[HSE06 on r²SCAN geometries] InGaZnO4 with an amorphous structure, O atom (bonded to 3 In and 1 Zn; 2.81 Å from the defect) at an O vacancy holding two H (charge 0; as two H on metals; the missing O was bonded to 3 In and 1 Zn; nearest metals In at 1.8 Å, Zn at 2.0 Å, In at 2.2 Å, In at 2.6 Å and Ga at 3.5 Å) (remark: such values missed their lab check; a learned potential made the glass; includes a lasting rearrangement of the glass; the sign means little, as η is near 1): quadrupole coupling C_Q of ¹⁷O = 2.44 MHz
[LAK on r²SCAN geometries] amorphous In-Ga-Zn oxide (In:Ga:Zn = 4:2:3), O atom (bonded to 2 In and 1 Zn at 1.95 to 2.12 Å), defect-free, quenched sample 3 (remark: such values missed their lab check; a learned potential made the glass): quadrupole coupling C_Q of ¹⁷O = 5.66 MHz
[LAK on r²SCAN geometries] amorphous 2:1:1 indium-gallium-zinc oxide, O atom (bonded to 3 In and 1 Zn; to 2 In, 1 Ga and 1 Zn without the defect; 2.66 Å from the defect) at interstitial H (charge -1; as H on metal; nearest metals In at 1.8 Å, Zn at 1.9 Å, Zn at 1.9 Å, Zn at 2.3 Å and Ga at 3.2 Å) (remark: such values missed their lab check; a learned potential made the glass; usually not the lowest form at this charge; the sign means little, as η is near 1): quadrupole coupling C_Q of ¹⁷O = -3.48 MHz
[HSE06 on r²SCAN geometries] a-In-Zn-O (cation ratio In:Zn = 5:1), O atom (bonded to 3 In at 2.05 to 2.11 Å), defect-free, quenched sample 2 (remark: such values missed their lab check; a learned potential made the glass): quadrupole coupling C_Q of ¹⁷O = 5.71 MHz